Computed values

* monoclinic potassium fluoroselenite [P2$_{1}$/m]: DFT-r2SCAN mean K Bader volume 20.3 Å^3, mean Se Bader volume 15.5 Å^3, mean O Bader volume 18.6 Å^3, mean F Bader volume 16.5 Å^3
* tetragonal Fe1 In2 Pt9 [P4/mmm]: DFT-r2SCAN mean Fe Bader volume 9.5 Å^3, mean Pt Bader volume 17.0 Å^3, mean In Bader volume 12.8 Å^3
* orthorhombic Ag1 Gd1 S1 Se2 Sr1 [Cmcm]: r²SCAN+rVV10 mean Ag Bader volume 19.6 Å^3, mean Sr Bader volume 19.3 Å^3, mean Gd Bader volume 16.9 Å^3, mean Se Bader volume 32.5 Å^3, mean S Bader volume 26.1 Å^3
* RbLiMg(BH4)4 [Aea2]: DFT-r2SCAN mean Rb Bader volume 27.7 Å^3, mean Li Bader volume 3.6 Å^3, mean Mg Bader volume 5.5 Å^3, mean B Bader volume 3.8 Å^3, mean H Bader volume 11.2 Å^3
* monoclinic Al1 La2 Mn1 S6 [P2$_{1}$/c]: DFT-r2SCAN mean La Bader volume 20.1 Å^3, mean Mn Bader volume 10.4 Å^3, mean Al Bader volume 4.9 Å^3, mean S Bader volume 25.9 Å^3
* triclinic Mo13 Ti2 [P$\bar{1}$]: DFT-r2SCAN mean Ti Bader volume 9.9 Å^3, mean Mo Bader volume 16.5 Å^3
* hexagonal Sr1 Y1 Zn4 [P6/mmm]: DFT-r2SCAN mean Sr Bader volume 21.7 Å^3, mean Y Bader volume 15.9 Å^3, mean Zn Bader volume 24.1 Å^3
* orthorhombic Al1 Rh1 Ru1 Y2 [Imm2]: DFT-r2SCAN mean Y Bader volume 15.7 Å^3, mean Ru Bader volume 29.3 Å^3, mean Rh Bader volume 28.1 Å^3, mean Al Bader volume 11.2 Å^3
* BaPtCd2 [Cmcm]: DFT-r2SCAN mean Ba Bader volume 27.4 Å^3, mean Pt Bader volume 27.2 Å^3, mean Cd Bader volume 25.0 Å^3
* orthorhombic Al1 Ru6 Zr5 [Immm]: DFT-r2SCAN mean Zr Bader volume 12.7 Å^3, mean Ru Bader volume 21.3 Å^3, mean Al Bader volume 8.8 Å^3
* orthorhombic Ru1 Ta3 [Cmcm]: DFT-r2SCAN mean Ta Bader volume 15.8 Å^3, mean Ru Bader volume 19.5 Å^3
* Ca2Zn3 [Immm]: DFT-r2SCAN mean Ca Bader volume 15.9 Å^3, mean Zn Bader volume 26.7 Å^3
* orthorhombic In3 Ni5 Sn2 [Cmcm]: DFT-r2SCAN mean Ni Bader volume 13.3 Å^3, mean In Bader volume 18.4 Å^3, mean Sn Bader volume 18.7 Å^3
* Mn2NbSe6 [C2/m]: r²SCAN+rVV10 mean Mn Bader volume 10.3 Å^3, mean Nb Bader volume 13.3 Å^3, mean Se Bader volume 27.1 Å^3
* Mg3Ir4Al [P4/mmm]: DFT-r2SCAN mean Mg Bader volume 4.7 Å^3, mean Ir Bader volume 24.1 Å^3, mean Al Bader volume 4.3 Å^3
* tetragonal Co4 Ir1 [I4/m]: DFT-r2SCAN mean Co Bader volume 10.5 Å^3, mean Ir Bader volume 17.0 Å^3
* orthorhombic Al1 La1 Mg1 Ni1 [Cmc2$_{1}$]: DFT-r2SCAN mean La Bader volume 24.4 Å^3, mean Mg Bader volume 7.5 Å^3, mean Ni Bader volume 26.2 Å^3, mean Al Bader volume 23.4 Å^3
* orthorhombic Ga1 Hf1 Ta1 [Ima2]: DFT-r2SCAN mean Hf Bader volume 15.4 Å^3, mean Ta Bader volume 20.3 Å^3, mean Ga Bader volume 18.2 Å^3
* monoclinic C$_{8}$H$_{8}$BrNOTe [C2/c]: r²SCAN+rVV10 mean C Bader volume 10.0 Å^3, mean H Bader volume 6.6 Å^3, mean O Bader volume 14.4 Å^3, mean N Bader volume 14.1 Å^3, mean Te Bader volume 31.0 Å^3, mean Br Bader volume 38.6 Å^3
* monoclinic C$_{8}$H$_{8}$Br$_{2}$F$_{2}$ [P2$_{1}$/c]: r²SCAN+rVV10 mean C Bader volume 8.1 Å^3, mean H Bader volume 6.3 Å^3, mean Br Bader volume 33.8 Å^3, mean F Bader volume 15.1 Å^3
* tetragonal Cr1 Ga2 Rh4 Y1 [P4/mmm]: DFT-r2SCAN mean Y Bader volume 12.5 Å^3, mean Cr Bader volume 10.0 Å^3, mean Rh Bader volume 17.9 Å^3, mean Ga Bader volume 12.9 Å^3
* orthorhombic Al16 Pt9 Y2 [Immm]: DFT-r2SCAN mean Y Bader volume 16.1 Å^3, mean Pt Bader volume 34.1 Å^3, mean Al Bader volume 6.7 Å^3
* cubic Bi2 Pd3 S2 [I2$_{1}$3]: DFT-r2SCAN mean Pd Bader volume 18.1 Å^3, mean Bi Bader volume 25.1 Å^3, mean S Bader volume 21.6 Å^3
* Ca2ScSe3 [Fddd]: DFT-r2SCAN mean Ca Bader volume 13.6 Å^3, mean Sc Bader volume 12.0 Å^3, mean Se Bader volume 34.5 Å^3
* rhombohedral Mg1 Ni1 O2 [R$\bar{3}$m]: r²SCAN+U mean Mg Bader volume 4.4 Å^3, mean Ni Bader volume 8.5 Å^3, mean O Bader volume 12.0 Å^3
* tetragonal Mn4 Nb1 Ti5 [P4/mmm]: DFT-r2SCAN mean Ti Bader volume 10.7 Å^3, mean Nb Bader volume 21.9 Å^3, mean Mn Bader volume 17.2 Å^3
* orthorhombic As1 Au14 Pd1 [Amm2]: DFT-r2SCAN mean Pd Bader volume 15.8 Å^3, mean Au Bader volume 17.6 Å^3, mean As Bader volume 16.5 Å^3
* BaTiGeO5 [C2/c]: DFT-r2SCAN mean Ba Bader volume 22.4 Å^3, mean Ti Bader volume 7.0 Å^3, mean Ge Bader volume 8.0 Å^3, mean O Bader volume 14.3 Å^3
* orthorhombic La2 Ni1 [Cmcm]: DFT-r2SCAN mean La Bader volume 28.9 Å^3, mean Ni Bader volume 26.9 Å^3
* tetragonal Co4 Ga1 Ni15 [P4/mmm]: DFT-r2SCAN mean Co Bader volume 10.4 Å^3, mean Ni Bader volume 10.8 Å^3, mean Ga Bader volume 10.9 Å^3
* hexagonal Cu3 Ge1 Mg2 [P6$_{3}$/mmc]: DFT-r2SCAN mean Mg Bader volume 6.0 Å^3, mean Cu Bader volume 17.6 Å^3, mean Ge Bader volume 22.1 Å^3
* tetragonal Au1 Ir1 Zn2 [P4/mmm]: DFT-r2SCAN mean Ir Bader volume 18.3 Å^3, mean Au Bader volume 19.1 Å^3, mean Zn Bader volume 10.2 Å^3